DFT results

SnIn2MgAs4 [I-42m, #121], +1.5% (001) biaxial strain, out-of-plane dimension fixed | HSE | calculated band gap 0.64 eV
MnCaSi2O6 [R-3, #148], uniaxial strain ε = -2% along [11-20] | HSE | magnetic moment 0.50 μB/atom
CdAsSe3 [R-3] | HSE06+D3(BJ) | formation energy -0.28 eV/atom
monteponite (cadmium(II) oxide), under biaxial strain of -1.6% in the (001) plane | PET-OMAD-S (machine-learned potential) | lowest optical phonon at the zone centre (negative if imaginary) 213.7 cm⁻¹
Mg3CaAs2N6 [P1, #1] | GGA-PBEsol | static dielectric constant 9.9
PdPtHfSc [F-43m, #216] | optB88-vdW (remark: doubtful: it includes the strain energy of another functional's geometry) | formation energy -1.04 eV/atom
NbCs2OCl5 [I4mm, #107] | LDA | calculated band gap 1.98 eV
Ga2At3 [I41/amd] | LDA (remark: doubtful: the k-mesh, or the interpolation on it, may be too coarse) | density of states within about 0.2 eV of the Fermi level 0.148 states/eV per atom
V3Te4 [P6_3/m, #176] | HSE | calculated band gap 0.00 eV
BiMg3ClI2 [Pm, #6] | HSE | calculated smallest direct gap 1.261 eV | hole mass (harmonic mean over directions) 0.335 m_e
AlGa2P3 [I-4m2, #119], under biaxial strain of +1% in the (001) plane | r²SCAN | calculated band gap 1.80 eV
InRbCsBr5 [Pmmm, #47] | optB88-vdW (remark: doubtful) | hole mass (harmonic mean over directions) 1.111 m_e
Na4KBr5 [R-3m, #166] | PET-MAD-S 1.6 (machine-learned potential) | lowest optical phonon at the zone centre (negative if imaginary) 39.80 cm⁻¹
Pd5Hf [Cmmm, #65] | optB88-vdW (remark: doubtful: it includes the strain energy of another functional's geometry) | formation energy -0.64 eV/atom
Zn2Ag3Ca [Cmmm, #65] | vdW-DF2 | volume 21.9 Å³/atom
Ga3InPSb3 [Amm2, #38] | PET-MAD-S 1.6 (machine-learned potential) | lowest optical phonon at the zone centre (negative if imaginary) 30.57 cm⁻¹ | mean lattice thermal conductivity at 300 K 7.586 W/(m K) | mean lattice thermal conductivity at 300 K with a single isotope of each element 7.663 W/(m K)
D022 Pd3V [I4/mmm, #139], [100], [001] shear strain component = +1.5% | SevenNet-l3i5 (machine-learned potential) | energy relative to the unstrained cell 0.857 meV/atom | shear stress 1.246 GPa
ZnY4Ge3 [P4/mmm, #123] | r²SCAN | density of states within about 0.2 eV of the Fermi level 0.673 states/eV per atom
Rb2TeO2F4 [C2/m, #12] | r²SCAN | static dielectric constant 6.3
Be2FrBO3F2 [R32, #155], under biaxial strain of +1% in the (0001) plane | GGA-PBEsol | lowest optical phonon at the zone centre (negative if imaginary) 62.66 cm⁻¹ | mean electronic relative permittivity 2.424 | long-wavelength refractive index (mean over directions) 1.557 | birefringence (extraordinary less ordinary index) -0.065
Zn2CdMgTe3S [Cm, #8] | GGA-PBEsol | longitudinal speed of sound in a polycrystal 3.771 km/s | transverse speed of sound in a polycrystal 1.903 km/s | elastic Debye temperature 209.0 K
Nb2Ir3 [Immm] | LDA | formation energy -0.49 eV/atom
Os2O5 [C2/m] | LDA | formation energy -1.27 eV/atom
RuW4Ta3 [Pmm2, #25] | PET-OMAD-S (machine-learned potential) | shear modulus (Hill average) 93.48 GPa | Young's modulus (Hill average) 250.0 GPa | Poisson's ratio (Hill average) 0.337 | longitudinal speed of sound in a polycrystal 4.665 km/s | transverse speed of sound in a polycrystal 2.312 km/s | elastic Debye temperature 304.3 K